BiSbSe₂Te, I_{Se} defect (next to 1 Bi and 2 Sb) in a sheet, sublattice concentration 1/8 | DFT-PBEsol (remark: doubtful) | net spin moment of the cell: 0.383 μB | largest spin moment on one atom: 0.021 μB
Na₂HgO₂ (space group #139), Na_{Hg}[0] defect, 25-atom supercell | DFT-PBEsol | net spin moment of the cell: 1 μB | largest spin moment on one atom: 0.377 μB
In₅GaN₆ (space group #156), V_{In}[0] defect (site 2 of 5), 36-atom supercell | PBE+D3 | net spin moment of the cell: 3.062 μB | largest spin moment on one atom: 0.822 μB
Li₅GaN₂Te (space group #123), Sb_{Te} defect, sublattice concentration 1/4 | rSCAN (remark: doubtful) | net spin moment of the cell: 1 μB
W₃MoSe₈ (space group #25), V_{W}[0] defect (site 2 of 3), 24-atom supercell | vdW-DF-C09 (remark: doubtful: the moment doesn't fit the electron count, so bands are partly filled on this k-mesh) | net spin moment of the cell: 0.685 μB | largest spin moment on one atom: 0.079 μB
alpha-Si₃N₄, C_{N} defect (site 4 of 4), sublattice concentration 1/16 | DFT-PBEsol | net spin moment of the cell: 1 μB | largest spin moment on one atom: 0.228 μB
LiAgO (space group #111), Pd_{Li} defect, sublattice concentration 1/8 | optB86b-vdW (remark: doubtful: the moment doesn't fit the electron count, so bands are partly filled on this k-mesh) | net spin moment of the cell: 0.501 μB | largest spin moment on one atom: 0.213 μB
MgZnSiGeO₆ (space group #146), V_{Ge}[0] defect, 40-atom supercell | DFT-r2SCAN | net spin moment of the cell: 4 μB | largest spin moment on one atom: 0.518 μB
SnSe₂ (space group #122), P_{Se} defect, sublattice concentration 1/20 | DFT-PBE | net spin moment of the cell: 1 μB | largest spin moment on one atom: 0.433 μB
InGaAs₂ (space group #156), V_{As}[0] defect (next to 4 In), 32-atom supercell | DFT (LDA) (remark: doubtful) | net spin moment of the cell: 0.146 μB | largest spin moment on one atom: 0.030 μB
defect chalcopyrite ZnGa₂S₄ (space group #82), V_{Ga}[0] defect (site 2 of 2), 35-atom supercell | r2SCAN+rVV10 | net spin moment of the cell: 3 μB | largest spin moment on one atom: 0.370 μB
W₂MoS₅Se, Bi_{S} defect (site 4 of 5) in a sheet, sublattice concentration 1/15 | HSE06@PBE | net spin moment of the cell: 0.999 μB | largest spin moment on one atom: 0.180 μB
ScCu₂InO₄ (space group #164), N_{O} defect (site 1 of 2), sublattice concentration 1/16 | DFT-r2SCAN | net spin moment of the cell: 0.999 μB | largest spin moment on one atom: 0.192 μB
CdZnW₂O₈ (space group #3), F_{O} defect (site 2 of 4), F doping level: 6.25% | DFT-PBEsol (remark: doubtful: the moment doesn't fit the electron count, so bands are partly filled on this k-mesh) | net spin moment of the cell: 0.799 μB | largest spin moment on one atom: 0.360 μB
Al₂NP (space group #160), V_{N}[0] defect, 28-atom supercell | WC (remark: doubtful: the moment doesn't fit the electron count, so bands are partly filled on this k-mesh) | net spin moment of the cell: 1.177 μB | largest spin moment on one atom: 0.159 μB
SiGe5N8 (space group Cc), neutral Ge vacancy (site 3 of 5), 28-atom cell | DFT-r2SCAN | net spin moment of the cell: 4 μB | largest spin moment on one atom: 0.706 μB